Computed values

At the PBE0-D3(BJ) level, the gas-phase reaction [InCl2(OEt)]2 → 2 InCl2(OEt) (remark: not checked against measurements) shows a heat of dissociation at 298 K of 231.8 kJ mol⁻¹ and an entropy of reaction at 298 K and 1 bar of 210 J/(mol K).

According to ωB97M-V//r2SCAN+rVV10, Si(100)-(2×1) with one Cl on each dimer atom and adsorbed SiH2 (molecular adsorbate, areal density 0.85 nm⁻²) (remark: not checked against measurements; at best metastable, as a reacted form is lower in r2SCAN+rVV10) has a binding energy to the surface (negative if bound) of -0.87 eV.

At the HSE06-D3(BJ)//r2SCAN+rVV10 level, the ligand transfer F* + Si(CH3)4 → CH3* + SiF(CH3)3, which hands CH3 to a top Ga atom (originally bonded to 5 F) on fivefold site on the (01-12) surface of GaF3 (simulation cell with a 2.01 nm² cross-section parallel to the surface) (remark: not checked against measurements) shows an adsorption energy of the unreacted molecule (negative = exothermic) of -0.98 eV, a ΔE (separated reactants → separated products) of -0.05 eV, an energy of reaction from the isolated reactants to the adsorbed products, without desorption of -1.44 eV and a product desorption energy of 1.39 eV.

At the ωB97X-D3(BJ) level, the product complex of the gas-phase ligand exchange Ru(C2H5)Cp(CO)2 + AlI3 → RuCpI(CO)2 + Al(C2H5)I2 (total electron spin 0) shows a S − ΣS(free reactants) at 298 K, 1 bar of -179.8 J/(mol K) and a net Hirshfeld charge on the first reactant moiety of 0.21 e.